First-principles data

Task: estimate the RPBE//rev-vdW-DF2 result for the reaction Rh(hfac)(CO)2* → Rh(CF3C(O)CC(CF3)O)(CO)2* + H* on Rh(211) precovered with 5.6 O per nm² (1.78 nm² cell, hfac: hexafluoroacetylacetonate) (remark: it binds differently on the clean surface).
Answer: ΔE_a,app (covered − clean), with gas-phase reference states 2.08 eV

Task: estimate the RPBE//rev-vdW-DF2 result for the reaction Ir(MeCp)(chd)* → Ir(chd)* + (MeCp)* on Ir(211) precovered with 5.5 H per nm² (1.82 nm² cell, chd: 1,3-cyclohexadiene) (remark: it binds differently on the clean surface).
Answer: ΔE_a,app (covered − clean), with gas-phase reference states 0.99 eV

Q: What does RPBE//rev-vdW-DF2 give for HCOOH* dissociating to CHOH* + O* on Ru(0001) at 1.9 chd/nm² (1.59 nm² cell, chd: 1,3-cyclohexadiene) (remark: the clean surface's cell may differ in width)?
A: The ΔE_a,app (covered − clean), with gas-phase reference states is 0.30 eV.

Q: What does rev-vdW-DF2 give for the elementary step CoH(PF3)4* → Co(PF3)4* + H* on CoSi(100) (Co/Si termination, Si precoverage 14.1 nm⁻²) (surface cell area 1.56 nm²) (remark: this method missed its lab check on clean surfaces' barriers; the surface itself rearranges; the clean surface's value is doubtful)?
A: The ΔE_a,app (covered − clean), with gas-phase reference states is 0.01 eV.

Q: What does optB88-vdW//rev-vdW-DF2 give for the reaction CH3CH2I* → CH3CHI* + H* on Mo(110) precovered with 10.7 CO per nm² (1.12 nm² cell) (remark: the same calculation in rev-vdW-DF2 missed its lab check on clean surfaces' barriers; the clean surface's value is doubtful)?
A: The ΔE_a,app (covered − clean), with gas-phase reference states is 2.25 eV.

Q: What does r2SCAN+rVV10//rev-vdW-DF2 give for the reaction AlH(CH3)2* → Al(CH3)2* + H* on Al-terminated θ-CuAl2(001) precovered with 2.2 dmap per nm² (1.83 nm² cell, dmap: 1-dimethylamino-2-propoxide) (remark: the same calculation in rev-vdW-DF2 missed its lab check on clean surfaces' barriers; the surface itself rearranges; it binds differently on the clean surface; the clean surface's cell may differ in width)?
A: The ΔE_a,app (covered − clean), with gas-phase reference states is 0.18 eV.

Task: estimate the RPBE//rev-vdW-DF2 result for the reaction Al(CH3)3* → Al(CH3)2* + CH3* on Al/Rh-terminated RhAl(110) precovered with 11.9 F per nm² (1.01 nm² cell) (remark: the layer has a lower arrangement that the search missed; the saddle has no imaginary mode on a rigid slab; the surface itself rearranges; counts from the reactant's rearranged layer; may include a further rebuilding of the surface; it binds differently on the clean surface; the clean surface's value is doubtful).
Answer: ΔE_a,app (covered − clean), with gas-phase reference states 0.15 eV

Task: estimate the optB88-vdW//rev-vdW-DF2 result for hydrogen transfer to the surface (SiHCl3* → SiCl3* + H*) on Si-terminated C54-TiSi2(111) with an initial F adatom density of 13.2 nm⁻² (surface cell area 1.36 nm²) (remark: the same calculation in rev-vdW-DF2 missed its lab check on clean surfaces' barriers; the barrier may be too high, as the path starts above the reactants' lowest state; the surface itself rearranges; counts from the reactant's rearranged layer; the top may be too high, as its layer is in a higher form than the reactant's; the search may have missed a lower arrangement of the layer; may include a further rebuilding of the surface; the layer is metastable; the clean surface's value is doubtful).
Answer: ΔE_a,app (covered − clean), with gas-phase reference states 2.12 eV

Task: estimate the rev-vdW-DF2 result for the decomposition of N(CH3)2* to CH3NCH2* + H* over silicon-terminated NbSi2(10-12) with preadsorbed carbon (5.9 atoms/nm²) (surface cell area 1.53 nm²) (remark: this method missed its lab check on clean surfaces' barriers; the layer has a lower arrangement that the search missed; the surface itself rearranges; counts from the reactant's rearranged layer; the top may be too high, as its layer is in a higher form than the reactant's; the search may have missed a lower arrangement of the layer; the layer is metastable; a lower path, on which other bonds change too, may exist; the barrier may be too low, as DFT didn't follow the whole path).
Answer: ΔE_a,app (covered − clean), with gas-phase reference states 0.70 eV